{"compound": "P42/nmc tetragonal ZrO2:(La,F), La on 3.12% of cation sites, F on 1.56% of anion sites", "system": "no applied stress, one SQS realization with cell contents Zr31LaO63F", "method": "DFT (PBEsol)", "remark": "the same calculation in r2SCAN+rVV10 missed its lab check", "average clamped static dielectric constant": 53.5, "smallest principal static relative permittivity, strain-clamped": 20.4, "intermediate principal value of the clamped static dielectric tensor": 69.9, "largest eigenvalue of the static dielectric tensor at fixed strain": 70.1}
{"compound": "t-phase ZrO2 (P42/nmc) with 6.25% Li (cation-site basis) and 4.69% compensating O vacancies (O-site basis)", "system": "no applied stress, one SQS realization with cell contents Zr30Li2O61", "method": "r2SCAN meta-GGA", "remark": "the same calculation in r2SCAN+rVV10 missed its lab check; the tetragonal cell is distorted, and is tetragonal only on average; linear only in small fields", "average clamped static dielectric constant": 33.5, "smallest principal static relative permittivity, strain-clamped": 25.2, "intermediate principal value of the clamped static dielectric tensor": 30.9, "largest eigenvalue of the static dielectric tensor at fixed strain": 44.3}
{"compound": "monoclinic (P21/c) Hf0.5Zr0.5O2 with Mg on 3.12% of the cation sites and compensating vacancies on 1.56% of the O sites", "system": "clamped to the polar phase's (001) plane at 0% biaxial strain, in its own lowest orientation, one quasi-random Zr16Hf15MgO63 cell", "method": "DFT (PBEsol)", "remark": "not checked against measurements", "average clamped static dielectric constant": 19.1, "static permittivity normal to the film at fixed strain, with its long axis along the film's normal and its twofold axis in the film's plane": 16.1, "mean optical dielectric constant": 5.08, "smallest principal static relative permittivity, strain-clamped": 15.8, "intermediate principal value of the clamped static dielectric tensor": 20.5, "largest eigenvalue of the static dielectric tensor at fixed strain": 21.1}
{"compound": "t-phase ZrO2 (P42/nmc) with 3.12% Ca (cation-site basis) and 1.56% compensating O vacancies (O-site basis)", "system": "epitaxial constraint: polar phase (001), biaxial strain +1%, orientation of lowest energy for this phase, 1 SQS, Zr31CaO63", "method": "r2SCAN+rVV10", "remark": "this method missed its lab check", "average clamped static dielectric constant": 63.2, "static permittivity normal to the film at fixed strain, with its fourfold axis in the film's plane": 82.0, "smallest principal static relative permittivity, strain-clamped": 19.0, "intermediate principal value of the clamped static dielectric tensor": 74.0, "largest eigenvalue of the static dielectric tensor at fixed strain": 96.5}
{"compound": "polar Pca2₁ Hf0.5Zr0.5O2 with cation-site La and anion-site F fractions of 6.25% and 3.12% respectively", "system": "no applied stress, one SQS realization with cell contents Hf15Zr15La2O62F2", "method": "r2SCAN meta-GGA", "average clamped static dielectric constant": 24.4, "εaa(0) at fixed strain, a being the long axis": 20.7, "static dielectric constant along b at fixed strain": 26.3, "static relative permittivity εr along the polar c-axis at constant strain": 26.2}
{"compound": "polar orthorhombic (Pca21) HfO2 with La on 6.25% of the cation sites and F on 3.12% of the anion sites", "system": "stress-free, one quasi-random Hf30La2O62F2 cell", "method": "r2SCAN+rVV10", "average clamped static dielectric constant": 21.7, "εaa(0) at fixed strain, a being the long axis": 19.0, "static dielectric constant along b at fixed strain": 23.3, "static relative permittivity εr along the polar c-axis at constant strain": 22.6}
{"compound": "polar orthorhombic HfO2 with Ce substituting for 9.38% of the cations", "system": "no applied stress, one SQS realization with cell contents Hf29Ce3O64", "method": "HSE06 hybrid DFT", "average clamped static dielectric constant": 22.7, "εaa(0) at fixed strain, a being the long axis": 19.7, "static dielectric constant along b at fixed strain": 24.2, "static relative permittivity εr along the polar c-axis at constant strain": 24.2}
{"compound": "polar orthorhombic (Pca21) Hf0.5Zr0.5O2 with Y on 6.25% of the cation sites, Gd on 6.25% of the cation sites and compensating vacancies on 3.12% of the O sites", "system": "stress-free, one quasi-random Hf14Zr14Y2Gd2O62 cell", "method": "r2SCAN+rVV10", "average clamped static dielectric constant": 24.0, "εaa(0) at fixed strain, a being the long axis": 20.5, "static dielectric constant along b at fixed strain": 24.0, "static relative permittivity εr along the polar c-axis at constant strain": 27.6}
{"compound": "monoclinic (P21/c) HfO2 with Ti on 6.25% of the cation sites", "system": "clamped to the polar phase's (001) plane at 0% biaxial strain, in its own lowest orientation, one quasi-random Hf30Ti2O64 cell", "method": "DFT-LDA", "remark": "not checked against measurements", "average clamped static dielectric constant": 18.6, "static permittivity normal to the film at fixed strain, with its long axis along the film's normal and its twofold axis in the film's plane": 15.1, "mean optical dielectric constant": 5.16, "smallest principal static relative permittivity, strain-clamped": 14.8, "intermediate principal value of the clamped static dielectric tensor": 19.9, "largest eigenvalue of the static dielectric tensor at fixed strain": 21.0}
{"compound": "sub-stoichiometric tetragonal ZrO2 (P42/nmc) with 3.12% uncompensated vacancies on O sites", "system": "pseudomorphic to the polar phase's (001) plane biaxially strained by -2%, adopting its own minimum-energy orientation, Zr32O62 cell", "method": "DFT (PBEsol)", "remark": "the same calculation in r2SCAN+rVV10 missed its lab check", "average clamped static dielectric constant": 42.6, "static permittivity normal to the film at fixed strain, with its fourfold axis in the film's plane": 57.6, "smallest principal static relative permittivity, strain-clamped": 20.1, "intermediate principal value of the clamped static dielectric tensor": 49.8, "largest eigenvalue of the static dielectric tensor at fixed strain": 57.8}
{"compound": "polar o-HfO2 (Pca21) with 12.5% Y on the cation sublattice, 3.12% compensating vacancies on the O sublattice and sequential dopant filling of neighboring cation planes normal to the a axis", "system": "Hf28Y4O62 periodic cell, no epitaxial constraint, relaxed lattice", "method": "r2SCAN meta-GGA", "average clamped static dielectric constant": 22.8, "εaa(0) at fixed strain, a being the long axis": 19.6, "static dielectric constant along b at fixed strain": 23.2, "static relative permittivity εr along the polar c-axis at constant strain": 25.5}
{"compound": "HfO2 in the tetragonal P42/nmc phase", "system": "on a (101) polar-phase template at +1% epitaxial strain, each phase in its own minimum-energy orientation", "method": "r2SCAN+rVV10", "remark": "this method missed its lab check; functionals disagree widely", "average clamped static dielectric constant": 80.3, "clamped out-of-plane static dielectric constant, with the fourfold axis tilted about 45° from the normal": 62.7, "smallest principal static relative permittivity, strain-clamped": 16.6, "intermediate principal value of the clamped static dielectric tensor": 106.3, "largest eigenvalue of the static dielectric tensor at fixed strain": 118.0}